Simulation summary

tetragonal CdNi₆Ta (P4/mmm, tetragonal) by r²SCAN => basal-plane resistivity due to electron-phonon scattering at 300 K 15.45 micro-ohm cm, c-axis ρ_e-ph at 300 K 32.08 micro-ohm cm, electron-phonon coupling strength λ 0.134, 300 K electron mean free path 12.18 nm